First-principles data

HSE06 hybrid DFT gives a pair made of substitutional phosphorus on the silicon site and substitutional magnesium on the silicon site in 4H-silicon carbide (4H polytype, charge 0, spin 1/2, on the quasi-cubic site of Si and the quasi-cubic site of Si, about C1 symmetry, nucleus: Si with 4 C at 1.87 to 1.89 Å, 1.87 Å from the atom with the most spin) (remark: the isotropic part lacks core polarization) a ²⁹Si principal hyperfine coupling constant (smallest in magnitude) of 26.9 MHz, a ²⁹Si A-tensor principal component of second-largest magnitude of 27.9 MHz and a silicon-29 hyperfine interaction along the principal axis of strongest coupling of 29.0 MHz.